Calculated properties

We ran r2SCAN+U on SrCaMn2O6 (P312) and found that its volumetric mass density is 4.13 g/cm^3 and its signed distance to the hull of all other phases (positive above) is 47 meV per atom.
We ran r2SCAN+rVV10 on monoclinic Sn₂(BF₄)F₃ (#12) and found that its volumetric mass density is 4.26 g/cm^3, its signed distance to the hull of all other phases (positive above) is 7 meV per atom and its atomization energy per atom is 4.67 eV atom⁻¹.